{"compound": "decomposition of surface-bound MoF6 to surface-bound MoF5 and F on Mo(110) with 10.7 coadsorbed O atoms per nm²", "system": "1.12 nm² surface supercell", "method": "optB88-vdW//rev-vdW-DF2", "remark": "the same calculation in rev-vdW-DF2 missed its lab check on clean surfaces' barriers; the layer has a lower arrangement that the search missed; the layer rearranges into a higher form than its reference, and a lower one may exist; the clean surface's value is doubtful", "transition-state destabilisation relative to the clean surface, both energies referenced to the gas (positive = less stable) [eV]": 0.92}
{"compound": "the reaction Rh(cod)(Cp)* → Rh(cyclo[CCHCHCHCH])(cod)* + H* on Rh(211) precovered with 7.9 NH per nm²", "system": "1.78 nm² cell, cod: 1,5-cyclooctadiene", "method": "r2SCAN+rVV10//rev-vdW-DF2", "remark": "the same calculation in rev-vdW-DF2 missed its lab check on clean surfaces' barriers; the slab's lower magnetic state isn't used; it binds differently on the clean surface", "transition-state destabilisation relative to the clean surface, both energies referenced to the gas (positive = less stable) [eV]": 3.03}
{"compound": "reaction Ir(cod)(Cp)* → Ir(Cp)* + cod* on Ir(111) precovered with 7.4 O per nm²", "system": "1.61 nm² cell, cod: 1,5-cyclooctadiene", "method": "RPBE//rev-vdW-DF2", "remark": "DFT didn't follow the whole path; the clean surface's value is doubtful", "transition-state destabilisation relative to the clean surface, both energies referenced to the gas (positive = less stable) [eV]": -1.16}
{"compound": "SiH3Cl* dissociating to SiH2Cl* + H* on Co/Si-terminated CoSi(100) at 2.6 acac/nm²", "system": "1.56 nm² cell, acac: acetylacetonate", "method": "optB88-vdW//rev-vdW-DF2", "remark": "the same calculation in rev-vdW-DF2 missed its lab check on clean surfaces' barriers; the barrier may be too high, as the path starts above the reactants' lowest state; the clean surface's cell may differ in width", "transition-state destabilisation relative to the clean surface, both energies referenced to the gas (positive = less stable) [eV]": 1.02}
{"compound": "reaction HCHO* → HCO* + H* on Ru(0001) precovered with 2.9 TMM per nm²", "system": "1.02 nm² cell, tmm: trimethylenemethane", "method": "RPBE//rev-vdW-DF2", "transition-state destabilisation relative to the clean surface, both energies referenced to the gas (positive = less stable) [eV]": 0.86}
{"compound": "reaction Co(acac)3* → Co(CH3C(O)CHC(CH2)O)(acac)2* + H* on Si-terminated CoSi2(111) precovered with 2.0 N(CH3)2 per nm²", "system": "1.49 nm² cell, acac: acetylacetonate", "method": "optB88-vdW//rev-vdW-DF2", "remark": "the same calculation in rev-vdW-DF2 missed its lab check on clean surfaces' barriers; it binds differently on the clean surface", "transition-state destabilisation relative to the clean surface, both energies referenced to the gas (positive = less stable) [eV]": 0.18}